At the DFT (r2SCAN) level, NaMgSb (P4/nmm, #129) shows a formation energy per atom of -0.66 eV atom⁻¹.
According to r2SCAN+rVV10, Bi3TeS6 (P2_1/m, #11) has a formation energy per atom of -0.32 eV atom⁻¹.
According to DFT (r2SCAN), Pr24Mg7Bi (P4/mmm, #123) has a formation energy per atom of -0.09 eV atom⁻¹.
At the B3LYP level, InGa3Al8P12 (P1) shows a formation energy per atom of -0.80 eV atom⁻¹.